Simulation summary

interstitial hydrogen in amorphous indium tungsten oxide (In:W = 14:1), defect charge -1, H bridging two In at 1.72 and 1.86 Å, H to nearest O 2.45 Å by r2SCAN (remark: a learned potential made the glass; this method's wavenumbers just missed their lab check) → wavenumber of the stiffest harmonic H mode 2062 cm⁻¹, H Bader charge -0.40 e
interstitial hydrogen in amorphous indium yttrium oxide (In:Y = 5:1), defect charge -1, H bridging two In at 1.91 and 1.98 Å, H to nearest O 2.41 Å by r2SCAN (remark: a learned potential made the glass; this method's wavenumbers just missed their lab check) → wavenumber of the stiffest harmonic H mode 1252 cm⁻¹, H Bader charge -0.47 e
hydrogen interstitial defect in amorphous In-Hf-Zn oxide of metal composition In:Hf:Zn = 3:1:2, charge state q = -1, H with one Zn neighbor at 1.66 Å, In neighbors at 2.03 and 2.04 Å and the closest O 2.38 Å away by r2SCAN (remark: a learned potential made the glass; this method's wavenumbers just missed their lab check) → wavenumber of the stiffest harmonic H mode 1428 cm⁻¹, H Bader charge -0.44 e